orthorhombic Pr4O4Se3 (space group Amm2) was studied in r²SCAN, where its electron density-of-states effective mass equals 0.73 m_e, its N_C (300 K) equals 1.6e+19 cm^-3, its gap to the next-higher conduction band equals 1.32 eV, its hole effective mass equals 0.66 m_e, its DOS effective mass m*_DOS (holes) equals 1.4 m_e and its N_v at 300 K equals 4.3e+19 cm^-3.
orthorhombic NiPt3Ge2 (space group Ibam) was studied in r²SCAN, where its ratio of absorption cross-section to particle volume for a small sphere suspended in water at wavelengths of 400 to 700 nm equals 15 μm²/μm³ and its ratio of absorption cross-section to particle volume for a small sphere suspended in water at wavelengths of 700 to 1350 nm equals 4.5 μm²/μm³.
HfZrRh2 (space group Amm2) was studied in r²SCAN, where its magnitude of the Zr quadrupole coupling constant equals 18.1 MHz and its highest zero-field quadrupole resonance frequency of the Zr nuclei equals 5.01 MHz.
cubic In7Sb (space group Fm-3m) was studied in r²SCAN, where its ΔH_f equals 0.03 eV atom⁻¹.